DFT results

Calculations on an Co atom inserted into amorphous MgSiO3 (ground-state site in each structural model, averaged over models) with PBEsol on r²SCAN geometries (remark: not checked against measurements; a learned potential made the glass) yield a transition level above valence band (+3/+2) of 0.11 eV, a transition level above valence band (+2/+1) of 1.58 eV and a transition level above valence band (+1/-1) of 2.96 eV.
With HSE06 hybrid DFT, we obtain for the Bi_Ga defect in beta-gallium(III) oxide (6-fold O-coordinated Ga site, mean distance 2.00 Å, total magnetic moment 1 μB for q = +1 and 0 μB for q = 0) a transition level above valence band (+1/0) of 2.09 eV and a transition level below conduction band (+1/0) of 2.12 eV.
Calculations on Ge on Si's site next to Mg on Si's site in 4H-SiC (P63mc) (on the hexagonal site of Si and the quasi-cubic site of Si, net spin 3 μB at charge +1 and 2 μB at charge 0) with HSE06 hybrid DFT (remark: the pair isn't bound at some charges) yield a transition level above valence band (+1/0) of 0.34 eV and a transition level below conduction band (+1/0) of 2.80 eV.
With DD-r²SCAN, we obtain for the C_O-Y_Zr complex in HZO (Pc, #7) (chemically ordered alloy, most stable configuration at every charge state) (remark: its two charges lie on unlike sites or axes; not checked against measurements) a transition level above valence band (+1/-1) of 3.65 eV, a pressure coefficient of the transition level's height above the valence band (+1/-1) of 2 meV/GPa and a pressure coefficient of the transition level's depth below the conduction band (+1/-1) of 11 meV/GPa.
With dielectric-dependent range-separated hybrid r²SCAN, we obtain for interstitial Zr inside the layer in free-standing monolayer ZrNCl (β) (remark: a charge is only barely stable; such values missed their lab check) a transition level above valence band (+2/+1) of 2.38 eV, a transition level below conduction band (+2/+1) of 1.50 eV and a transition level relative to the vacuum level (+2/+1) of -5.59 eV.
Calculations on the Ag_i defect in zinc telluride (F-43m, #216) with HSE06 hybrid DFT (remark: a lower state may be missing; the guest may have taken a host atom's site; spin-orbit coupling matters here, and is left out; less sure for a partly filled d or f shell; this method missed its lab check) yield a transition level above valence band (+1/-1) of 2.01 eV and a transition level below conduction band (+1/-1) of 0.31 eV.
With r2SCAN meta-GGA, we obtain for Ge on Si's site next to a vacancy of Si in alpha-quartz SiO2 (P3221) (in its lowest form at each charge) (remark: depends on the cell's size; not checked against measurements) a transition level above valence band (0/-1) of 2.46 eV, a pressure coefficient of the transition level's height above the valence band (0/-1) of -185 meV/GPa and a pressure coefficient of the transition level's depth below the conduction band (0/-1) of 278 meV/GPa.
Calculations on the Fe_B defect in cubic boron arsenide (net spin moment: 5 μB for charge 0, 4 μB for charge -1) with r2SCAN meta-GGA (remark: the spin is unsure; this method missed its lab check) yield a transition level above valence band (0/-1) of 0.46 eV and a transition level below conduction band (0/-1) of 0.92 eV.
Calculations on the Ge_Al defect in corundum (aluminum oxide) (net spin moment: 0 μB for charge +1, 1 μB for charge 0) with r2SCAN meta-GGA (remark: one charge is never the lowest (negative U); this method missed its lab check) yield a transition level above valence band (+1/0) of 5.09 eV and a transition level below conduction band (+1/0) of 2.06 eV.
Calculations on Se on P's site in InAlP2 (P-4m2) with r²SCAN with HSE06 band edges + a hydrogenic model with r²SCAN's band mass (remark: this method missed its lab check) yield a transition level above valence band (+1/0) of 2.22 eV and a transition level below conduction band (+1/0) of 0.05 eV. Experimentally, Al0.5In0.5P (alloy, F-43m) has a defect level below the conduction band of 72 meV, or 0.072 eV (for Se, donor).
Calculations on the As_Se defect in clausthalite (lead selenide) with HSE06 + a hydrogenic model with r²SCAN's band mass (remark: spin-orbit coupling matters here, and is left out; this method missed its lab check) yield a transition level above valence band (0/-1) of 0.00 eV and a transition level below conduction band (0/-1) of 0.72 eV.
Calculations on Ta on Al's site in GaAlSb2 (P-4m2) (an ordered alloy) with DD-RSH-CAM (remark: spin-orbit coupling matters here, and is left out; less sure for a partly filled d or f shell) yield a transition level above valence band (+1/0) of 0.19 eV and a transition level below conduction band (+1/0) of 0.97 eV.
With HSE06 hybrid DFT, we obtain for the Ir_Ti defect in PZT 50/50 (R3m, #160) (remark: spin-orbit coupling matters here, and is left out; less sure for a partly filled d or f shell; the host's gap is unsure) a transition level above valence band (+2/+1) of 0.91 eV, a transition level below conduction band (+2/+1) of 3.01 eV, a transition level above valence band (+1/0) of 1.30 eV, a transition level below conduction band (+1/0) of 2.62 eV, a transition level above valence band (0/-1) of 1.75 eV and a transition level below conduction band (0/-1) of 2.17 eV.
With r²SCAN with HSE06 band edges, we obtain for the Pd_i defect in paratellurite (tellurium dioxide) (remark: a lower state may be missing; less sure for a partly filled d or f shell; an unsure finite-size correction; a charge may not be stable; the host's gap may be too narrow) a transition level above valence band (+4/+3) of 0.51 eV, a transition level below conduction band (+4/+3) of 3.66 eV, a transition level above valence band (+3/+2) of 0.56 eV and a transition level below conduction band (+3/+2) of 3.60 eV.
With PBEsol on r²SCAN geometries, we obtain for an extra V atom in amorphous Si3N4 (mean over cells' lowest sites) (remark: not checked against measurements; a learned potential made the glass; the guest binds to a flaw of the glass in some cells) a transition level above valence band (+3/+2) of 0.52 eV and a transition level above valence band (+2/0) of 1.28 eV.
Calculations on interstitial B in Mg3CdTe4 (P-43m) (an ordered alloy) with r²SCAN+rVV10 with HSE06 band edges (remark: a lower state may be missing; spin-orbit coupling matters here, and is left out; an unsure finite-size correction; the host's gap may be too narrow) yield a transition level above valence band (+3/+1) of 0.82 eV and a transition level below conduction band (+3/+1) of 1.93 eV.